Computed values

borophosphosilicate glass with three B and two P to 14 Si (modelled as Si28B6P4O75), one Ne atom, at one cell's lowest site, centred 2.92 Å from the nearest atom of the undisturbed glass, closest contact Ne to O 2.93 Å by PBE0-D3(BJ) on r2SCAN+rVV10 geometries (remark: not checked against measurements; the glass is a bond-switching model) -> ΔE_sol (free gas → dissolved state, negative if exothermic) -0.08 eV
missing O atom near the interface of Al2O3 on In0.5Ga0.5As(001) terminated by cations, 0.1 Å into the In0.5Ga0.5As from interface 1, the upper cation-terminated (001) face of In0.5Ga0.5As against Al2O3, total charge 0, reaction: the O vacancy + H2 → 2 H on its cations by DFT (r2SCAN) (remark: one path at one site in one model; an end point may not be fully relaxed; not checked against measurements) -> relative energy of the initial state (zero: separated neutral site and H2 gas molecule) 0.01 eV, relative energy of the transition state (zero: separated neutral site and H2 gas molecule) 1.99 eV
a-SiO2 (4.1 OH/nm²), O atom (in CO2; bonded to C) of reacted CO2 (inserted into a surface Si-O bond), adsorbed at an areal density of 0.69/nm² by PBEsol ΔSCF on r2SCAN+rVV10 geometries (remark: its lab check passed, but had no case like this; one small patch, and a learned potential made the glass; the surface is metastable, as it has a lower form; other products may be lower) -> binding energy E_b of the oxygen 1s level with respect to the vacuum level of the surface without adsorbates (calibrated to one measured line) 538.38 eV, O 1s relative binding energy (substrate line set to zero) 0.22 eV
Ta (Im-3m, No. 229), La replacing Ta at the coherent twin interface with (112) twin plane, after a lateral shift from the ideal structure by RPBE on r2SCAN geometries (remark: not checked against measurements) -> segregation energy at the site closest to the fault plane (negative = bound) -0.124 eV, E_seg at the most stable site near the fault, negative for binding -0.111 eV
CuAu-I ordered In0.5Ga0.5As, silicon-vacancy pair (Si_In–V_Ga), ordered alloy, lowest-energy configuration for each charge state by hybrid DFT (HSE06) (remark: not checked against measurements) -> algebraically smallest eigenvalue of P_ij, the elastic dipole tensor, in the -2 charge state with E_F at the valence-band edge (positive if the crystal expands) -13.5 eV, middle eigenvalue of the elastic dipole tensor, charge state -2, E_F at the valence band maximum (positive for lattice expansion) -12.3 eV, maximum eigenvalue of the elastic dipole tensor P_ij for q = -2 and E_F = E_VBM (positive = expansive) -9.3 eV
Ta2Si (I4/mcm, No. 140), complex of one Si atom on an Ta site and one Ta vacancy by RPBE (remark: not checked against measurements) -> binding energy of the complex (positive means attraction) for Ta vacancy and Si on Ta's site 0.74 eV
gaseous HfF4(PH3), name: tetrafluoro(phosphine)hafnium by ωB97X-D3(BJ) -> minimum center–ligand bond length r(Hf–F) 1.913 Å, longest Hf(center)–F(ligand) distance 1.924 Å, distance between Hf and P 2.870 Å, narrowest F–Hf–F angle 101 °, widest F–Hf–F angle 116 °, minimum F-Hf-P angle 79 °
single C adatom on clean MgO(100) by rev-vdW-DF2 (remark: the same calculation in r2SCAN+rVV10 missed its lab check on barriers; assumes that the spin changes freely along the path) -> activation energy for adatom hopping along the easiest direction 1.152 eV
the reaction RhCp(CO)2* + O* → RhCp(CO)* + CO2* on Rh(111) by rev-vdW-DF2 (remark: a lower path, on which other bonds change too, may exist) -> rhodium-carbon distance in the activated complex (bond being broken) 2.22 Å, C–O distance in the transition state, forming bond 1.80 Å, magnitude of the imaginary vibrational wavenumber at the saddle point, slab kept rigid 389 cm^-1, transition-state net Bader charge of the adsorbate -0.64 e, change in forward activation energy on including zero-point energy -0.03 eV
β-Si3N4 (P63/m), Ge on N's site, charge 0, spin 1/2, on the N site with 3 Si at a mean 1.73 Å, about C3h symmetry, nucleus: Si with 4 N at 1.74 to 1.76 Å, 3.37 Å from the atom with the most spin, mean of 6 alike by PBEsol on HSE06 geometries (remark: this charge is never the stable one) -> integrated spin magnetization in the atom's Voronoi volume 0.004 electrons
dissociative electron attachment to gas-phase IrH2Cl2 yielding IrH2Cl⁻ + Cl by ωB97M-V//ωB97X-D3(BJ) (remark: not checked against measurements) -> minimum energy thermochemically required for the reaction at 0 K 0.82 eV
Cu (Fm-3m, No. 225), Se adatom on the (111) surface, step-bound Se* with 2 Cu(edge), 1 Cu(foot) and 2 Cu(terrace) as bonded neighbors, 1 Se* per 7.6 Å of close-packed B step (triangular microfacet), unreconstructed vicinal (332), 11.7 Å terraces by DFT (PBEsol) -> z − z(unrelaxed step edge) -0.05 Å, lateral offset from the unrelaxed step edge toward the lower terrace 2.04 Å, closest Se-Cu contact 2.43 Å
a-HfO2 (6.7 OH/nm²), inhibitor layer of trimethylamine (bound by NMe3 → NMe3*), supercell area of 1.19 nm² by r2SCAN+rVV10 (remark: this method missed its lab check on layers' densities and losses; one more molecule would fit; one patch of a glass that a learned potential made; this layer may not form) -> saturation coverage θ_sat (filled until no sites remain or further molecules gain over 0.5 eV less than the first) 1.7 molecules per nm²
Si2N2O (Cmc21), P on Si's site, charge 0, spin 1/2, about C1 symmetry by hybrid DFT (HSE06) (remark: this charge is never the stable one) -> integrated spin density summed over all N sites 0.30 electrons, integrated spin density summed over all O sites 0.19 electrons, integrated spin density summed over all P sites 0.46 electrons, integrated spin density summed over all Si sites 0.05 electrons
amorphous indium-gallium oxide (1:5 In:Ga), O atom (bonded to 1 In and 2 Ga; to 2 In and 2 Ga without the defect; 3.30 Å from the defect) at interstitial H (charge +1; as a hydroxyl; nearest metals Ga at 2.4 Å, Ga at 2.6 Å, In at 2.7 Å, Ga at 2.9 Å and Ga at 3.6 Å) by LAK on r2SCAN geometries (remark: such values missed their lab check; a learned potential made the glass; the sign means little, as η is near 1) -> oxygen-17 quadrupolar coupling C_Q -3.30 MHz
gas-phase proton-transfer reaction SiCl(CH3)3 + CH3OH → SiCl(CH3)2(OCH3) + CH4 by CCSD(T)//ωB97X-D3(BJ) (remark: the same calculation in ωB97M-V missed its lab check on activation energies) -> activation enthalpy at 298 K relative to the separated reactants on the singlet surface 160.9 kJ/mol
gas-phase cleavage of Si(CF3)Cl2⁺ into SiCl2 and CF3 with charge retention on CF3 by ωB97M-V//ωB97X-D3(BJ) (remark: not checked against measurements) -> D(0 K) 2.40 eV
bond scission in a free Se(NH2) molecule yielding Se and NH2 by ωB97M-V//ωB97X-D3(BJ) (remark: not checked against measurements) -> 0 K bond dissociation energy 2.75 eV
second activated complex formed when an aqueous OH⁻ ion cleaves the germanium–tin bond of the GeSn model compound GeH2(OH)-SnH3, 3 further explicit waters, etchant at 1 mol/L, direct path with no adduct; at this point: H transfer by B3LYP-D4/C-PCM -> distance between the central Ge and the leaving Sn 4.181 Å, imag. freq. (abs. value) 1004 cm^-1
gaseous ZnH2, name: zinc dihydride by ωB97X-D3(BJ) -> Hirshfeld charge of the zinc atom 0.35 e, Hirshfeld charge on each H atom -0.18 e
the gas-phase dissociative electron attachment e⁻ + NbF5(OH2) → NbF4(OH2) + F⁻ by r2SCAN-D4//ωB97X-D3(BJ) (remark: not checked against measurements) -> minimum energy thermochemically required for the reaction at 0 K 2.34 eV
neutral S atom interacting with a neutral Ru atom in vacuum, CM-frame energies, classical scattering off the repulsive wall of the lowest electronic state found by scalar-relativistic r2SCAN (remark: not checked against measurements) -> diffusion cross-section Q⁽¹⁾ at E = 100 eV 3.64 Å², diffusion cross-section Q⁽¹⁾ at E = 300 eV 2.32 Å², diffusion cross-section Q⁽¹⁾ at E = 1000 eV 1.20 Å², diffusion cross-section Q⁽¹⁾ at E = 3000 eV 0.581 Å²
Ru(10-10) with subsurface interstitial C, 1.4 C/nm², most stable site at a depth of 2.15–4.3 Å by rev-vdW-DF2 -> vibrational wavenumber of C in the frozen host (lowest of its three modes) 565 cm^-1, wavenumber ν̃ of the second highest of three localised carbon vibrations in a static lattice 632 cm^-1, frequency ν of the stiffest of the three localized C modes with the host held fixed 635 cm^-1
gas-phase dissociative electron attachment e⁻ + ZrF4(SMe2) → ZrF3(SMe2)⁻ + F by r2SCAN-D4//ωB97X-D3(BJ) (remark: not checked against measurements; a ground state's spin is unsure) -> minimum energy thermochemically required for the reaction at 0 K 6.38 eV
Be_In in free-standing monolayer InSe by hybrid DFT (HSE06) -> upper end of the range of stable charges 1 e, most negative stable charge state -1 e
amorphous indium-gallium oxide (1:1 In:Ga), O atom (neighbours Ga at 1.83 Å (which has 4 O), In at 2.14 Å (4 O), In at 2.17 Å (6 O); 2.18 Å from the defect) at an O vacancy (charge +2; the missing O was bonded to 1 In and 2 Ga; nearest metals Ga at 2.3 Å, Ga at 2.3 Å, Ga at 2.6 Å, Ga at 2.8 Å and In at 3.1 Å), 1 eV smearing, energy calibration from the experimental ZnO peak position by r2SCAN with a full core hole (remark: not checked against measurements; a learned potential made the glass) -> O K-edge absorption cross section at the 1st of 4 peaks 1.15 Mb, oxygen K-edge photoabsorption cross section at peak 2 of 4 0.79 Mb, σ_peak (O K-edge XAS, peak 3 of 4) 0.58 Mb, O K-edge absorption cross section at the 4th of 4 peaks 0.39 Mb
OH-terminated α-Al2O3(0001) with 15.3 bridging OH nm⁻², band of the bend of CH bonded to two C (mixed with the skeletal bend at CH bonded to two C and Hf; the 4th highest in wavenumber of 7 such; one mode per cell) at the reacting site after the step O-H* + Hf(MeCp)2Me(OMe) → O-Hf(MeCp)2(OMe)* + CH4, simulation cell of 1.4 nm² by r2SCAN+rVV10 (remark: the product may have lower forms) -> portion of the band attributable to the stated motion 22 %
the gas-phase dissociation InCl2(OMe) → InCl2 + OCH3 by PBE0-D3(BJ)//ωB97X-D3(BJ) (remark: not checked against measurements) -> 0 K bond dissociation energy 2.64 eV
the reaction SiH2N(CH3)2* → SiHN(CH3)2* + H* on Ru/Si-terminated CsCl-type RuSi(110) by rev-vdW-DF2 (remark: this method missed its lab check) -> activation barrier relative to the adsorbed reactant 0.48 eV
loss of one H atom from adsorbed CHCHCHC to the Co(0001) surface, leaving CCHCHC* and H* by rev-vdW-DF2 -> carbon-hydrogen distance in the activated complex (bond being broken) 1.66 Å, magnitude of the imaginary vibrational wavenumber at the saddle point, slab kept rigid 767 cm^-1, transition-state net Bader charge of the adsorbate -1.03 e, change in forward activation energy on including zero-point energy -0.12 eV
amorphous form of In2O3, O atom (bonded to 4 In; 3.10 Å from the defect) at an O vacancy (charge +2; the missing O was bonded to 4 In; nearest metals In at 2.5 Å, In at 2.6 Å, In at 2.6 Å, In at 2.8 Å and In at 3.3 Å) by DFT (r2SCAN) (remark: such values missed their lab check; a learned potential made the glass) -> oxygen-17 quadrupolar coupling C_Q -1.89 MHz, EFG tensor asymmetry 0.39
4H-SiC (P6_3mc, No. 186), arsenic-oxygen pair (As_Si–O_C), 4H polytype, charge +2, spin 1/2, on the hexagonal site of C and the quasi-cubic site of Si, about Cs symmetry, nucleus: Si with 4 C at 1.87 to 1.89 Å, 2.98 Å from the atom with the most spin by hybrid DFT (HSE06) (remark: the isotropic part lacks core polarization) -> ²⁹Si principal hyperfine coupling constant (smallest in magnitude) -17.8 MHz, median-magnitude eigenvalue of A(²⁹Si) -18.7 MHz, ²⁹Si A-tensor eigenvalue of greatest magnitude -27.9 MHz